According to PBE, Fe2Co2PtNi (space group Amm2) has a density of states within about 0.2 eV of the Fermi level of 0.810 states/eV per atom, a spin polarisation near the Fermi level of -58.06 % and a largest spin moment on one atom of 2.894 μB.
According to PBEsol, Sn-site vanadium (next to 6 Se) in a sheet of Sn2Se3S (1 out of 12) (remark: doubtful: it includes the strain energy of another functional's geometry) has a substitution energy of -0.14 eV.
According to optB86b-vdW, Ge-site As (next to 1 Si and 3 Sn) in Si2GeSn (space group P3m1) (1 out of 8) has a density of states within about 0.4 eV of the Fermi level of 0.142 states/eV per atom.
At the LAK level, KAuCl4 (space group P21/c) shows a calculated widest gap near the Fermi level of 2.688 eV and a calculated gap between filled and empty levels of 1.818 eV.
According to MACE-MPA-0 (machine-learned potential), the CoNiCuSn (0 1 0) surface (space group P21/m) (d_slab = 6.4 Å) has a surface energy of 1.13 J/m2.
According to r2SCAN+D3(BJ), the β-Ga2O3 (0 0 1) surface (space group C2/m) (d_slab = 11.3 Å) has an electron affinity of 5.30 eV. Experimentally, Ga2O3 (C2/m) has an electron affinity of 4 eV.
According to LAK, the (100) surface of HfZrO4 (space group P21) (10.1 Å film) (remark: doubtful: it includes the strain energy of another functional's geometry) has a surface energy of 2.11 J/m2.
According to SevenNet-0+D3(BJ) (machine-learned potential), a neutral P interstitial in Ga10AlInP10As2 (space group P1) (24-atom cell, from the pure elements) has a formation energy of 0.89 eV.